First-principles data

## RhO(cod) adsorbed on Rh(100), cod: 1,5-cyclooctadiene
r2SCAN+rVV10//rev-vdW-DF2 results
remark: the same calculation in rev-vdW-DF2 missed its lab check
formation energy (against Rh(s), CH4(g), H2O(g) and H2(g)): 7.19 eV

## Ir(CH2CHCHCH2)Cp adsorbed on Ir(100)
optB88-vdW//rev-vdW-DF2 results
remark: the same calculation in rev-vdW-DF2 missed its lab check
formation energy (against Ir(CH2CHCHCH2)Cp(g)): -1.43 eV
formation energy (against Ir(s), CH4(g) and H2(g)): 9.97 eV